## rhombohedral perovskite AlLaO3, Bi-for-Al substitution, charge 0, atom: Al with 6 O at 1.78 to 1.95 Å, 3.8 Å from the defect
r²SCAN results
Al Bader charge q (ground state): 2.51 e
change in Al Bader charge relative to the perfect crystal: -0.01 e

## wurtzite AlN, Y_Al-O_N complex, charge -1, atom: Al with 1 O at 1.76 Å and 3 N at 1.86 to 1.91 Å, 1.8 Å from the defect
r²SCAN results
Al Bader charge q (ground state): 2.39 e
change in Al Bader charge relative to the perfect crystal: -0.01 e

## monoclinic ZrO2, Ga_Zr-Al_Zr complex, charge 0, atom: Al with 6 O at 1.85 to 2.16 Å, part of the defect
r²SCAN results
Al Bader charge q (ground state): 2.52 e

## pristine GaAs (110) facet, Al atom (bonded to 2 C and Cl, and to As of the surface) of intact adsorbed AlMe2Cl, coverage 0.74 per nm²
r2SCAN on r2SCAN+rVV10 geometries results
ground-state QTAIM charge of Al: 2.24 e
Bader charge of Al with the core hole (hole charge included): 2.04 e
Bader electrons gained by the adsorbate upon core-hole creation (overestimates the charge transfer): 0.59

## rutile (TiO2), Ga_Ti-Al_Ti complex, charge -2, atom: Al with 6 O at 1.89 to 1.95 Å, part of the defect
r²SCAN results
Al Bader charge q (ground state): 2.54 e

## p(2×2) asymmetric-dimer reconstruction of clean Ge(100), Al atom (in C2H6Al; bonded to 2 C, and to 2 Ge of the surface) of the adsorbed product of the step AlMe3 → AlMe2* + Me*, coverage 0.78 per nm²
r2SCAN on r2SCAN+rVV10 geometries results
remark: the product may have lower forms
ground-state QTAIM charge of Al: 2.11 e
Bader charge of Al with the core hole (hole charge included): 1.51 e
Bader electrons gained by the adsorbate upon core-hole creation (overestimates the charge transfer): 1.10

## bare, unpassivated amorphous Al2O3, surface Al atom (bonded to 3 O, and to F of the adsorbate; 0.2 Å below the adsorbate-free surface's top heavy atom) beside intact adsorbed WF6, coverage 0.90 per nm²
r2SCAN on r2SCAN+rVV10 geometries results
remark: one small patch, and a learned potential made the glass; partly dissociated, with a bond stretched by over 18%; at best metastable, as a reacted form is lower
ground-state QTAIM charge of Al: 2.49 e
Bader charge of Al with the core hole (hole charge included): 2.99 e

## α-cristobalite SiO2(101) with 4.9 Si-H groups per nm², Al atom (bonded to 3 Cl, and to O of the surface) of intact adsorbed AlCl3, coverage 0.61 per nm²
r2SCAN on r2SCAN+rVV10 geometries results
ground-state QTAIM charge of Al: 2.40 e
Bader charge of Al with the core hole (hole charge included): 2.62 e
Bader electrons gained by the adsorbate upon core-hole creation (overestimates the charge transfer): 0.14